Calculated properties

F adatom on the mixed Co/Si-terminated CoSi₂(110) surface, most favorable site, 1.2 F atoms nm⁻² | r2SCAN+rVV10 on rescaled rev-vdW-DF2 geometries (remark: the same calculation in rev-vdW-DF2 missed its lab check on pure metals) | chemisorption energy of F relative to HF(g) − ½ H₂(g), negative if exothermic: -1.30 eV
N adsorbed on Si-terminated NbSi₂(10-12), most favorable site, 1.0 N atoms nm⁻² | r2SCAN+rVV10 on rescaled rev-vdW-DF2 geometries (remark: the same calculation in rev-vdW-DF2 missed its lab check on pure metals) | energy of adsorption per nitrogen atom from NH₃ gas with 3/2 H₂ gas given off (negative for an exothermic process): -0.33 eV
Cl* on W(100), most favorable site, 1.2 Cl atoms nm⁻² | BEEF-vdW on rescaled rev-vdW-DF2 geometries (remark: the same calculation in rev-vdW-DF2 missed its lab check on pure metals) | chemisorption energy of Cl relative to HCl(g) − ½ H₂(g), negative if exothermic: -2.24 eV
one CH4 molecule on free-standing graphene with a 16-atom hole (four rings, fused as in pyrene) whose 10 rim atoms are replaced by O | rev-vdW-DF2 on r2SCAN+rVV10 geometries (remark: r2SCAN+rVV10 missed its lab check on the few such cases measured) | physisorption binding energy E_b (negative for a bound state): -0.118 eV
GaAs(111)B-2×2 free of foreign adsorbates, reaction P2(g) → P2* (adsorption of a growth species), surface supercell of 1.66 nm² | RPBE//r2SCAN+rVV10 (remark: not checked against measurements; a bond of the slab itself opens) | adsorption energy E_ads (negative if bound): -0.09 eV
one CO molecule on free-standing monolayer h-BN with a triangular 16-atom hole (ten B and six N) whose 12 rim atoms are replaced by O, two-sided asymmetry of the relaxed defect, with one side defined as upper | HSE06-D3(BJ) on r2SCAN+rVV10 geometries (remark: r2SCAN+rVV10 missed its lab check on the few such cases measured) | energy of the upper-side physisorbed state relative to the separated gas and sheet, negative if bound: -0.110 eV
B adatom on the mixed Al/Ru-terminated RuAl(110) surface, most favorable site, 1.3 B atoms nm⁻² | BEEF-vdW on rescaled rev-vdW-DF2 geometries (remark: the same calculation in rev-vdW-DF2 missed its lab check on pure metals) | energy of adsorption per boron atom from BH₃ gas with 3/2 H₂ gas given off (negative for an exothermic process): -1.04 eV
atomic C on the Al-terminated γ-TiAl(110) surface, indices of the four-atom cell, 1.5 C atoms/nm², most stable site | rev-vdW-DF2 (remark: this method missed its lab check on pure metals) | C adatom binding energy (gas reference: CH₄ − 2 H₂, exothermic negative): 1.23 eV
adsorbed S on the (100) surface of ferromagnetic Ni, most favorable site, 1.8 S atoms nm⁻² | rev-vdW-DF2 (remark: this method missed its lab check on pure metals) | E_ads(S) vs. H₂S(g) − H₂(g) (exothermic if < 0): -2.81 eV